DFT results

r²SCAN gives an O atom (bonded to 4 In; 3.55 Å from the defect) at interstitial H (charge -1; as a hydroxyl; nearest metals In at 2.5 Å, In at 2.8 Å, In at 2.8 Å, In at 3.1 Å and In at 3.4 Å) in amorphous InZnO_x (In/Zn = 2/1) (remark: such values missed their lab check; a learned potential made the glass; metals trap two of the electrons, and in HSE06 such forms are almost never as stable as charge +1; includes a lasting rearrangement of the glass) a quadrupole coupling C_Q of ¹⁷O of -1.91 MHz and a field-gradient asymmetry η of 0.84.
CCSD(T)//ωB97X-D3(BJ) gives the gas-phase electron-impact dissociative ionization e + OsBr4 → OsBr3⁺ + Br + 2e (remark: not checked against measurements; a ground state's spin is unsure) a thermochemical threshold energy at 0 K of 10.93 eV.
HSE06+rVV10 on r²SCAN+rVV10 geometries predicts that single Ag atom on defective monolayer h-BN (free-standing, 4-atom vacancy: one B and its three first neighbours) (remark: not checked against measurements; leaving the opening costs more) has a barrier to pass through the sheet from where it lands of 0.03 eV and a barrier to pass through the sheet from its deepest site of 0.08 eV.
ωB97M-V//r²SCAN+rVV10 gives a neutral In atom on Ga's site in clean GaAs(001) with the c(4×4)β reconstruction (surface supercell of 1.28 nm²) (remark: r2SCAN+rVV10 missed its lab check) a segregation energy from the ninth atomic layer to the third atomic layer (negative if favourable) of -0.26 eV, a segregation energy from the ninth atomic layer to the fifth atomic layer (negative if favourable) of -0.05 eV and a segregation energy from the ninth atomic layer to the seventh atomic layer (negative if favourable) of -0.05 eV.
ωB97M-V//PBE0-D3(BJ) predicts that gaseous NCl has a ground-state spin multiplicity of 3.
ωB97M-V//ωB97X-D3(BJ) gives the gas-phase AlH(CH3)2 + Al(C2H5)3 ligand-exchange product complex before dissociation into Al(C2H5)(CH3)2 and AlH(C2H5)2 (spin multiplicity 1) (remark: not checked against measurements) an enthalpy at 298 K relative to the separated reactants of -115.4 kJ/mol.
r²SCAN+rVV10 gives Hf0.5Zr0.5O2 (polar orthorhombic Pca2₁) doped with Al on 6.25% of the cation sublattice and charge-balanced by vacancies on 1.56% of O sites (-1% biaxial strain relative to the polar phase's (111) plane, lowest-energy orientation for this phase, one Hf15Zr15Al2O63 SQS cell) an effective coordination number of O of 3.3 and a mean bond length of O of 2.107 Å.
PBE0-D3(BJ) predicts that the gas-phase reaction AsCl2(OiPr) → AsCl2 + OiPr has a As-O distance to the leaving ligand in the reactant of 1.736 Å, a total Wiberg-Mayer bond order to the leaving ligand of 0.92, a relaxed force constant of the bond that breaks of 402 N/m, a Bader charge on the leaving ligand in the reactant of -0.54 e and an electronic dissociation energy to unrelaxed fragments of 325 kJ/mol.
r²SCAN on HSE06 geometries predicts that the C interstitial in wurtzite AlN (space group P63mc) (charge +1, spin 1/2, about Cs symmetry, nucleus: Al with 3 N at 1.85 to 1.86 Å and 1 C at 1.95 Å, 2.72 Å from the atom with the most spin, mean of 2 alike) (remark: the isotropic part lacks core polarization) has an isotropic ²⁷Al hyperfine coupling a of 136 MHz and an axial ²⁷Al hyperfine coupling b (A∥ = a + 2b) of 14.6 MHz.
r²SCAN+rVV10 predicts that tetragonal (P42/nmc) Hf0.5Zr0.5O2 with Cr on 18.8% of the cation sites and compensating vacancies on 4.69% of the O sites (stress-free, one quasi-random Hf13Zr13Cr6O61 cell) (remark: the tetragonal cell is distorted, and is tetragonal only on average) has a mean Bader charge of Cr of 1.86 e, a mean Bader charge of Hf of 2.72 e, a mean Bader charge of Zr of 2.68 e and a mean Bader charge of O of -1.33 e.
r²SCAN on HSE06 geometries gives a Cu atom occupying a Hf lattice site in baddeleyite-type HfO2 (charge 0, spin 1/2, about C1 symmetry, nucleus: Hf with 7 O at 2.04 to 2.25 Å, 3.49 Å from the atom with the most spin) (remark: a lower, rearranged state exists) a net spin on the atom (in its Voronoi cell) of -0.001 electrons.
HSE06 on r²SCAN geometries gives a Ga atom (bonded to 4 O; 2.91 Å from the defect) at interstitial H (charge -1; as H on metal; nearest metals Ga at 1.5 Å, Ga at 2.9 Å, Ga at 2.9 Å, Ga at 3.0 Å and Ga at 3.0 Å) in non-crystalline Ga2O3 (remark: such values missed their lab check; a learned potential made the glass; usually not the lowest form at this charge; includes a lasting rearrangement of the glass) a quadrupole coupling C_Q of ⁷¹Ga of -17.7 MHz.
RPBE//rev-vdW-DF2 predicts that the reaction Al(iPr-amd)I* → AlI* + iPr-amd* on Al/Co-terminated CoAl(110) (iPr-amd: N,N'-diisopropylacetamidinate) (remark: this method puts whole depositions too far uphill; a bond is so stretched that an adsorbate may be little more than its pieces) has a reaction energy (each species adsorbed separately) of 1.83 eV.
ωB97M-V//ωB97X-D3(BJ) gives dissociative electron capture by gaseous CoCl(CO) to give Co(CO) + Cl⁻ (remark: not checked against measurements; spin-contaminated) a thermochemical threshold energy at 0 K of 1.14 eV.
r²SCAN+rVV10 gives the band of the symmetric C-H stretch of CH3 bonded to N (2 modes per cell) at the reacting site after the step O-H* + SiMe2(NMe2)2 → O-SiMe2(NMe2)* + HNMe2 on OH-terminated α-Al2O3(0001) with 15.3 bridging OH nm⁻² (simulation cell of 1.4 nm²) (remark: not checked against measurements; the product may have lower forms) an infrared intensity (per cell, field normal to the surface) of 150 km/mol.
ωB97X-D3(BJ) predicts that gaseous GeMe2Et⁻ (singlet, anion of: ethyldimethylgermanium) has a Hirshfeld charge on the Ge atom of -0.14 e, a Hirshfeld charge on each methyl ligand of -0.28 e and a Hirshfeld charge on the ethyl ligand of -0.30 e.
PBE0-D3(BJ)/SMD//B3LYP-D4 gives Si-N bond breaking in silicon nitride (modeled by the cluster Si(NHSiH3)2F-NHSiH3) by an aqueous etchant of HF plus H3PO4 (3 extra explicit H2O, [preassociated etchant] = 1 M, associative mechanism) (remark: this method missed its lab check; ωB97M-V's Si-N barriers are far below those from measured etch rates) a Gibbs energy barrier at 25 °C (largest rise from the reactants or any minimum reached first, even off the path) of 70.6 kJ/mol and a log10 of the Eyring rate per bond in s⁻¹ (25 °C, 1 mol/L of preassociated etchant) of 0.4.
PBE0-D3(BJ)//ωB97X-D3(BJ) gives the gas-phase dissociative ionization e⁻ + ZrCl(OMe)3 → ZrCl(OMe)2⁺ + OCH3 + 2 e⁻ (remark: not checked against measurements) a thermochemical threshold energy at 0 K of 11.15 eV.
r²SCAN+rVV10 predicts that H2 adsorbed on a full inhibitor layer of methoxytrimethylsilane (bound by SiMe3(OMe) → SiC4H11O* + ½ H2; 2.6 per nm²) on clean (110) surface of molybdenum (supercell area of 1.54 nm²) (remark: the adsorbed molecule has a nearly broken bond) has a shortest distance from the molecule's H to the surface's Mo of 1.85 Å, an elongation of the molecule's most stretched H-H bond on adsorption of 24 % and a net Bader charge of the adsorbed molecule of -0.26 e.
a collision-limit estimate on ωB97M(2)//PBE0-D3(BJ) gives the gas-phase reaction Ni(CO)3(NCMe) → Ni(CO)3 + MeCN (NCMe: acetonitrile) (remark: not checked against measurements) a log10 of an upper bound on the high-pressure rate constant in s⁻¹ (200 °C) of 5.3, a log10 of an upper bound on the high-pressure rate constant in s⁻¹ (300 °C) of 7.4 and a log10 of an upper bound on the high-pressure rate constant in s⁻¹ (400 °C) of 8.9.
LAK + Landauer transport predicts that interstitial C at the Σ75 (3 -4 0)/(2 -11 10) 52.2° asymmetric grain boundary in CsCl-type NiAl (MLIP stability rank 1/108 (rank 1 most stable), solute coverage 0.81 atoms/nm²) (remark: the same calculation in r2SCAN missed its lab check on pure metals' clean boundaries; may depend on the cell's size; may not be converged) has a specific resistance added to the clean boundary's of 0.053 fΩ m², a specific resistance of 0.830 fΩ m², a mean electron reflection probability (incident from the (3 -4 0) grain) of 45.8 %, a mean electron reflection probability (incident from the (2 -11 10) grain) of 46.4 % and a Landauer conductance per area of 0.5551 ×10¹⁵ S/m².
PBEsol on rescaled r²SCAN geometries predicts that a freestanding [110]-oriented nanowire, 0.63 nm in diameter, of NiSi2 (space group Fm-3m) (9-atom Ni3Si6 repeat unit) (remark: this method missed its lab check on elements' work functions) has a work function of 4.87 eV.
r²SCAN+rVV10 predicts that the reaction Si-O + HBr → Si-Br + H-O of one molecule with one Si-O bond in p-OSG (SiCOH) with 2 CH3 per 3 Si (cell composition Si27C18O45H54) (for one representative 1.61 Å Si–O bond, attacked Si coordinated by 4 O, leaving O by 2 Si, Si–O–Si angle 143°) (remark: barely checked against measurements; the glass is a bond-switching model; probably about 0.2 eV too low, to judge by coupled cluster on molecules; the highest of 2 saddles) has a transition-state energy (relative to the free gas and the empty glass) of 1.26 eV and an activation barrier (from the molecule's lowest state beside the bond) of 1.65 eV.
r²SCAN predicts that a Zn atom (neighbours O at 1.92, 1.93, 2.06 and 2.18 Å; nearest metal Zn at 2.86 Å; 2.28 Å from the defect) at an O vacancy (charge +2; the missing O was bonded to 1 In, 1 Ga and 2 Zn; nearest metals Zn at 2.1 Å, In at 2.2 Å, Zn at 2.3 Å, Ga at 2.6 Å and Ga at 3.6 Å) in amorphous InGaZnO4 quenched at 3 K/ps (remark: not checked against measurements; a learned potential made the glass; includes a lasting rearrangement of the glass; without the cell's charged background, about 0.2 eV higher per unit of positive charge; with the core hole its sign may differ) has an initial-state Zn 1s binding-energy shift (relative to its element's mean in the defect-free film) of 0.49 eV and an initial-state Zn 1s binding-energy shift (relative to the same atom without the defect) of 0.80 eV.
PBE0-D3(BJ)//ωB97X-D3(BJ) gives the gas-phase electron-impact dissociative ionization e + GeCl4(NH3) → GeCl3(NH3)⁺ + Cl + 2e (remark: not checked against measurements) a thermochemical threshold energy at 0 K of 9.82 eV.
optB88-vdW//rev-vdW-DF2 gives the reaction Al(Me-amd)(C2H5)* → Al(Me-amd)* + C2H5* on Al-terminated RuAl(100) (Me-amd: N,N'-dimethylacetamidinate) (remark: the same calculation in rev-vdW-DF2 missed its lab check) an activation barrier from the adsorbed reactant of 1.28 eV.
optB88-vdW//rev-vdW-DF2 predicts that SiClI3* → SiClI2* + I* on the Si-terminated Mo3Si(110) surface (remark: not checked against measurements) has a reaction energy (each species adsorbed separately) of -0.56 eV.
transition-state theory on r²SCAN+rVV10 predicts that the reaction Ru(tmm)(CO)3 → Ru(tmm)(CO)2* + CO (Ru(tmm)(CO)3 = tricarbonyl(trimethylenemethane)ruthenium) at a full inhibitor layer of trichloro(propyl)silane (bound by Si(nPr)Cl3 + H* → SiC3H7Cl2* + HCl; 2.6 per nm²) on a-Si3N4 with 4.3 NH2/nm² and 4.3 NH/nm² (surface cell area 1.16 nm², p = 10 Pa) (remark: not checked against measurements; a higher saddle may lie on the way; from a constrained structure, not a true saddle; its edge-sharing tetrahedra may be unusually reactive; one patch of a glass that a learned potential made; the slab has a lower form; with estimated vibrations) has a log10 of the net rate per site in s⁻¹, ignoring competing reactions (150 °C) of -23.8, a log10 of the net rate per site in s⁻¹, ignoring competing reactions (250 °C) of -19.3 and a log10 of the net rate per site in s⁻¹, ignoring competing reactions (350 °C) of -16.2.
optB88-vdW//rev-vdW-DF2 predicts that an adlayer of atomic F on Si-terminated tetragonal WSi2(112) (1.24 nm² cell) (remark: not checked against measurements; the surface itself rearranges) has a mean formation energy per adsorbate (7.2 per nm², against F2(g)) of -4.20 eV, a mean formation energy per adsorbate (9.6 per nm², against F2(g)) of -4.08 eV, a mean formation energy per adsorbate (12.1 per nm², against F2(g)) of -3.99 eV, a mean formation energy per adsorbate (14.5 per nm², against F2(g)) of -3.93 eV and a mean formation energy per adsorbate (16.9 per nm², against F2(g)) of -3.90 eV.
scalar-relativistic r²SCAN gives a free pair of neutral neon and manganese atoms (lowest of the calculated electronic states) an energy of the next electron configuration found above the lowest (1.3 Å apart) of 0.08 eV and an energy of the next electron configuration found above the lowest (1.4 Å apart) of 0.58 eV.
transition-state theory on HSE06-D3(BJ)//r²SCAN+rVV10 predicts that the reaction O-H* + Ru(dmpd)2 → O-Ru(dmpd)* + Hdmpd (Ru(dmpd)2 = bis(2,4-dimethylpentadienyl)ruthenium) at a full inhibitor layer of bis(dimethylamino)dimethylsilane (bound by SiMe2(NMe2)2 + H* → SiC4H12N* + C2H7N; 2.1 per nm²), less one molecule per cell, on amorphous SiO2 with 4.1 OH/nm² (surface cell area 1.45 nm², p = 10 Pa) (remark: not checked against measurements; one patch of a glass that a learned potential made; the reference layer relaxed to a lower form; the slab has a lower form; with estimated vibrations) has a Arrhenius activation energy of the reaction from the adsorbed state (250 °C) of 1.37 eV, a log10 of the rate constant of the reaction from the adsorbed state in s⁻¹ (250 °C) of 0.6, a log10 of the reverse rate constant in s⁻¹ (250 °C) of 5.2, a Arrhenius activation energy of desorption of the gaseous product (250 °C) of 1.14 eV, a log10 of the rate constant of desorption of the gaseous product in s⁻¹ (250 °C) of 8.7 and a log10 of the reaction probability per collision (250 °C) of -11.1.
r²SCAN + SOC predicts that Y5Si3 (space group P63/mcm) (r2SCAN structure) has a product ρλ of resistivity and mean free path (constant mean free path, along a) of 47.6 ×10⁻¹⁶ Ω m², a product ρλ of resistivity and mean free path (constant mean free path, along c) of 34.1 ×10⁻¹⁶ Ω m² and a product ρλ of resistivity and mean free path (constant mean free path, from the conductivity's mean over directions) of 42.1 ×10⁻¹⁶ Ω m².